Calculated properties

a-Si3N4 with 4.3 NH2/nm² and 4.3 NH/nm², C atom (bonded to H, O and 2 C) of intact adsorbed AlMe2(OiPr), coverage 0.86 × 10¹⁴ cm⁻² by PBEsol ΔSCF on r²SCAN+rVV10 geometries (remark: its lab check passed, but had no case like this; one small patch, and a learned potential made the glass; the surface is metastable, as it has a lower form) → core-level C 1s binding energy (from the vacuum level of the adsorbate-free surface, calibrated to one measured line) 290.20 eV